DFT results

Ge4Mo3Y2 (space group #14) by r2SCAN => shortest Mo–Ge distance 2.56 Å, shortest Y–Ge distance 2.85 Å
AlCo2Pr2 (space group #71) by r2SCAN => imaginary part of the interband dielectric function at 0.5 eV 47, imaginary part of the interband dielectric function at 0.75 eV 40, imaginary part of the interband dielectric function at 1 eV 40, imaginary part of the interband dielectric function at 1.25 eV 36, imaginary part of the interband dielectric function at 1.5 eV 29, imaginary part of the interband dielectric function at 2 eV 19